defect chalcopyrite CdIn₂Se₄ by G0W0 with spin-orbit coupling => calculated band gap 2.00 eV; vs lab value: band gap 1.3 eV (β, indirect, absorption edge)
Na₃PaF₈ [I4/mmm, no. 139] by DFT-HSE06 => calculated band gap 6.63 eV
β-K2SO4-type Tl₂SeO₄ by DFT-HSE06 => calculated band gap 4.72 eV
UCo₂BeSi [P4/nmm, no. 129], nonmagnetic calculation by DFT-r2SCAN => calculated band gap 0.00 eV